First-principles data

monolayer of MoS2, then modified (S replaced by 2 O: 2.9 per nm²), recoil ejection of MoO from the surface, kick along the outward normal to the group MoO as a whole, which has 1 Mo-S and 3 Mo-O bonds to the surface and whose Mo lies 1.53 Å below the highest atom, 1.40 nm² cell at 0 K
functional: HSE06 on r2SCAN geometries
remark: not checked against measurements
unrelaxed removal energy of neutral MoO (all atoms fixed): 9.88 eV

hydroxylated monoclinic HfO2(-111), with 2.3 terminal OH, 2.3 bridging OH and 2.3 H2O per nm², recoil ejection of H from the surface, 1.31 nm² slab at 0 K, outermost H launched along the outward normal, 1 bond to substrate O
functional: PBEsol on r2SCAN geometries
remark: not checked against measurements
unrelaxed removal energy of neutral H (all atoms fixed): 5.32 eV

Br-for-OH exchanged (6.9 nm⁻²) reconstructed amorphous InGaZnO<sub>4</sub> with OH, recoil ejection of ZnBr from the surface, kick along the outward normal to the group ZnBr as a whole with ligands that it shared with its neighbours, which has 2 Zn-O, 1 Zn-Br, 1 Br-In and 1 Br-Zn bonds to the surface and whose Zn lies 1.66 Å below the highest atom, 1.16 nm² cell at 0 K
functional: HSE06 on r2SCAN geometries
remark: not checked against measurements; a learned potential made the glass
unrelaxed removal energy of neutral ZnBr (all atoms fixed): 6.25 eV

Si(100)-(2×1):H surface (initially one H per dimer atom) with HCl added at a coverage of 2.5 nm⁻², recoil ejection of SiHCl from the surface, T = 0 K, supercell area 1.18 nm², outward normal recoil of the whole SiHCl species, with its Si atom 3.12 Å deeper than the topmost atom and 2 Si–Si bonds to the surface
functional: r2SCAN+rVV10 on r2SCAN geometries
remark: the same calculation in r2SCAN missed its lab check on differences between elements' cohesive energies
unrelaxed removal energy of neutral SiHCl (all atoms fixed): 4.89 eV

initially clean Ge(100)-p(2×2) (asymmetric dimers) with 1.6 HF/nm² added, recoil ejection of F from the surface, 1.28 nm² slab at 0 K, outermost F launched along the outward normal, 1 bond to substrate Ge
functional: r2SCAN+rVV10 on r2SCAN geometries
remark: the same calculation in r2SCAN missed its lab check on differences between elements' cohesive energies
unrelaxed removal energy of neutral F (all atoms fixed): 4.89 eV

pristine Al(111) after an uptake of 1.2 Cl atoms nm⁻², recoil ejection of AlCl from the surface, kick along the outward normal to the group fragment of 1 Al and 1 Cl as a whole, which has 6 Al-Al bonds to the surface and whose Al lies 2.18 Å below the highest atom, 0.83 nm² cell at 0 K
functional: r2SCAN+rVV10 on r2SCAN geometries
remark: the same calculation in r2SCAN missed its lab check on differences between elements' cohesive energies
frozen-atom removal energy (to take neutral fragment of 1 Al and 1 Cl far away with every atom frozen): 2.66 eV

(100) surface of TiN, initially bare, where 5.6 N per nm² are each replaced by 2 O, recoil ejection of TiO from the surface, collective outward-normal kick to TiO including bridging ligands, 3 Ti-N, 2 Ti-O and 1 O-Ti surface bonds, Ti 1.77 Å below the highest atom, 0.71 nm² cell, 0 K
functional: RPBE on r2SCAN geometries
remark: not checked against measurements
unrelaxed removal energy of neutral TiO (all atoms fixed): 7.62 eV

initially bare W(110), then modified (added F: 7.1 per nm²), recoil ejection of W from the surface, kick along the outward normal to the W atom, which has 10 W-W and 2 W-F bonds to the surface and lies 1.55 Å below the highest atom, 0.85 nm² cell at 0 K
functional: RPBE on r2SCAN geometries
remark: the same calculation in r2SCAN missed its lab check on differences between elements' cohesive energies; the free atom's calculated spin isn't the real one's
unrelaxed removal energy of neutral W (all atoms fixed): 8.82 eV

bare rutile TiO2(110), recoil ejection of O from the surface, kick 50° from the outward normal at a random open azimuth to the O atom, which has 2 O-Ti bonds to the surface and is outermost, 1.15 nm² cell at 0 K
functional: HSE06 on r2SCAN geometries
remark: not checked against measurements
unrelaxed removal energy of neutral O (all atoms fixed): 8.02 eV

reconstructed β-Ga<sub>2</sub>O<sub>3</sub>(010) surface, free of adsorbates, recoil ejection of O from the surface, θ = 50° from the outward normal, φ random over open azimuths, highest atom O with 2 O-Ga surface bonds, 1.37 nm² cell, T = 0 K
functional: HSE06 on r2SCAN geometries
remark: not checked against measurements
unrelaxed removal energy of neutral O (all atoms fixed): 6.22 eV

pristine Cu(110) after an uptake of 8.4 Cl atoms nm⁻², recoil ejection of Cu from the surface, out-of-plane outward kick to Cu, surface bonds 7 Cu-Cu and 2 Cu-Cl, 1.82 Å below the highest atom, 0.72 nm² cell, T 0 K
functional: r2SCAN
remark: this method missed its lab check on differences between elements' cohesive energies
unrelaxed removal energy of neutral Cu (all atoms fixed): 4.49 eV

(100) surface of MgO, initially bare, where 0.7 O per nm² are each replaced by 2 F, recoil ejection of MgF from the surface, collective outward-normal kick to MgF including bridging ligands, 4 Mg-O, 1 Mg-F and 1 F-Mg surface bonds, Mg 1.41 Å below the highest atom, 1.41 nm² cell, 0 K
functional: RPBE on r2SCAN geometries
remark: not checked against measurements
unrelaxed removal energy of neutral MgF (all atoms fixed): 7.66 eV